DFT results

| compound | symmetry | case | functional | result | measured |
|---|---|---|---|---|---|
| stishovite (SiO2) | P42/mnm | at 4 GPa | PBEsol | a 4.173 Å; c 2.672 Å; density ρ 4.288 g cm⁻³; mean NN distance 1.761 Å | SiO2 (stishovite, P42/mnm): a = 4.173, c = 2.672 Å (quenched from high pressure, X-ray diffraction), density 4.29 g/cm³ (quenched, zero pressure) |
| AlB5As6 | Amm2 | - | GFN1-xTB (tight binding) | volume per atom 17.5 Å^3/atom | - |
| Na2MnNiF6 | R-3 | - | PBE+U | volume per atom 12.9 Å^3/atom | - |
| YNaC2O6 | C2 | [100] axis strained uniaxially by +0.8% | PBE | calculated lowest direct bandgap 4.644 eV | - |